First-principles data

When Ca(Al)–Hf(Al) in wurtzite AlN (charge -1, spin 1/2, about C1 symmetry, nucleus: N with 4 Al at 1.87 to 1.90 Å, 3.59 Å from the atom with the most spin) is calculated with HSE06 hybrid DFT, the isotropic part of the nitrogen-14 hyperfine tensor is 20.1 MHz, the ¹⁴N dipolar HFCC A_dip (A∥ = A_iso + 2A_dip) is 1.46 MHz, the e²Qq/h (¹⁴N) is -0.29 MHz, the quadrupole asymmetry parameter is 0.81, the N↑ − N↓ in the atom's Voronoi cell is 0.041 electrons and the s-orbital spin population in the atom's PAW sphere is 0.006 electrons.
We ran r2SCAN on HSE06 geometries on Hf on Y's site next to N on O's site in cubic Y2O3 in Ia-3 (charge +1, spin 1/2, on the Y site with 6 O at a mean 2.28 Å, about C1 symmetry, nucleus: N with 1 Hf at 2.14 Å and 3 Y at 2.40 to 2.50 Å, part of the defect and with the most spin) (remark: in a test radical the isotropic part was over 25% off the all-electron value) and found that its isotropic part of the nitrogen-14 hyperfine tensor is 40.2 MHz and its ¹⁴N dipolar HFCC A_dip (A∥ = A_iso + 2A_dip) is 36.0 MHz.
We ran PBEsol on HSE06 geometries on F(N)–Mn(Ga) in α-GaN (charge +2, spin 2, about Cs symmetry, nucleus: N with 1 Mn at 1.92 Å and 3 Ga at 1.97 to 1.98 Å, 1.92 Å from the atom with the most spin) and found that its isotropic part of the nitrogen-14 hyperfine tensor is -1.83 MHz, its ¹⁴N dipolar HFCC A_dip (A∥ = A_iso + 2A_dip) is -1.04 MHz, its e²Qq/h (¹⁴N) is 0.72 MHz and its N↑ − N↓ in the atom's Voronoi cell is 0.009 electrons.
We ran HSE06 hybrid DFT on the point defect Rh(Si) in β-Si3N4 (charge 0, spin 1/2, about Cs symmetry, nucleus: N with 2 Si at 1.73 Å and 1 Rh at 2.00 Å, 2.0 Å from the atom with the most spin) and found that its isotropic part of the nitrogen-14 hyperfine tensor is 0.86 MHz, its ¹⁴N dipolar HFCC A_dip (A∥ = A_iso + 2A_dip) is 3.52 MHz, its e²Qq/h (¹⁴N) is -3.26 MHz, its quadrupole asymmetry parameter is 0.75, its N↑ − N↓ in the atom's Voronoi cell is 0.055 electrons and its s-orbital spin population in the atom's PAW sphere is 0.001 electrons.
We ran DD-PBE0 on HSE06 geometries on N on B's site in h-BN in P63/mmc (at the measured lattice, charge -1, spin 1/2, about Cs symmetry, nucleus: N with 2 B at 1.38 Å, 2.19 Å from the atom with the most spin) (remark: a lower, rearranged state exists) and found that its isotropic part of the nitrogen-14 hyperfine tensor is 50.0 MHz, its ¹⁴N dipolar HFCC A_dip (A∥ = A_iso + 2A_dip) is 9.04 MHz and its N↑ − N↓ in the atom's Voronoi cell is 0.171 electrons.
When N(O)–Ti(Hf) in zircon-type HfSiO4 (charge 0, spin 1/2, about Cs symmetry, nucleus: N with 1 Si at 1.73 Å, 1 Ti at 2.06 Å and 1 Hf at 2.31 Å, part of the defect and with the most spin) is calculated with r2SCAN on HSE06 geometries (remark: in a test radical the isotropic part was over 25% off the all-electron value), the isotropic part of the nitrogen-14 hyperfine tensor is 50.7 MHz and the ¹⁴N dipolar HFCC A_dip (A∥ = A_iso + 2A_dip) is 38.4 MHz.
We ran DD-PBE0 on HSE06 geometries on the point defect Sc(Si) in sinoite (Si2N2O) (charge 0, spin 1/2, about C1 symmetry, nucleus: N with 2 Si at 1.66 to 1.68 Å and 1 Sc at 1.99 Å, 3.04 Å from the atom with the most spin) and found that its isotropic part of the nitrogen-14 hyperfine tensor is 4.16 MHz, its ¹⁴N dipolar HFCC A_dip (A∥ = A_iso + 2A_dip) is 1.59 MHz, its e²Qq/h (¹⁴N) is 1.39 MHz and its N↑ − N↓ in the atom's Voronoi cell is 0.029 electrons.
When Nb on Hf's site next to interstitial N in monoclinic HfO2 in P21/c (charge -1, spin 1/2, about C1 symmetry, nucleus: N with 1 O at 1.43 Å, 1 Nb at 2.10 Å and 2 Hf at 2.12 to 2.18 Å, part of the defect, 2.1 Å from the atom with the most spin) is calculated with DD-PBE0 on HSE06 geometries (remark: this charge is never the stable one), the isotropic part of the nitrogen-14 hyperfine tensor is -3.10 MHz, the ¹⁴N dipolar HFCC A_dip (A∥ = A_iso + 2A_dip) is 1.28 MHz, the e²Qq/h (¹⁴N) is 7.23 MHz and the N↑ − N↓ in the atom's Voronoi cell is 0.023 electrons.